When gaseous Fe(C5H6ClO2)3 (C5H6ClO2 has SMILES CC(=O)C(Cl)=C(C)[O-]) (corresponding to the crystal of space group C2/c with a primitive cell of 2 formula units) is calculated with r2SCAN on an unrelaxed geometry taken from a crystal, the relative energy of the S = 3/2 state with respect to the S = 5/2 state is 86 kJ mol⁻¹ and the relative energy of the S = 1/2 state with respect to the S = 5/2 state is 86 kJ mol⁻¹.